{"compound": "Na2MgSi", "space_group": "P63/mmc", "method": "r2SCAN", "computed electronic band gap [eV]": 0.21}
{"compound": "lead gold fluoride PbAuF8", "space_group": "P-1, No. 2", "method": "r2SCAN", "theoretical density [g/cc]": 6.29, "ΔE vs. competing phases [meV/atom]": 32, "cohesive energy per atom [eV per atom]": 2.84}
{"compound": "Ba2(NO3)(OH)3", "space_group": "P-62m, No. 189", "method": "HSE06", "net magnetic moment μ [μ_B/atom]": 0.00}
{"compound": "gold niobium sulfide AuNbS2", "space_group": "P-6m2, No. 187", "method": "r2SCAN", "heat of formation [eV per atom]": -0.95}
{"compound": "potassium manganese oxide KMnO2", "space_group": "P2_1/m, No. 11", "method": "r2SCAN+rVV10", "theoretical density [g/cc]": 3.79, "ΔE vs. competing phases [meV/atom]": 12, "cohesive energy per atom [eV per atom]": 4.54}
{"compound": "intermetallic Ca3In", "space_group": "P6_3/mmc, No. 194", "method": "r2SCAN", "average volume per atom [A^3/atom]": 34.1}
{"compound": "FrSb3F10", "space_group": "Cm, No. 8", "method": "r2SCAN+rVV10", "computed minimum direct energy gap [eV]": 4.83}
{"compound": "β′-TiCu4", "method": "PBE", "net magnetic moment μ [μ_B/atom]": 0.00}